gas-phase abstraction SiH(N(CH3)2)3 + F → SiH(N(CH2)(CH3))(N(CH3)2)2 + HF
functional: ωB97X-D3(BJ)
length of the new fluorine–hydrogen bond in the second reaction product: 0.93 angstrom
Mayer's bond order for the new fluorine-hydrogen bond in the second-listed product: 0.97
Hirshfeld charge at the F center of the second product: -0.22 e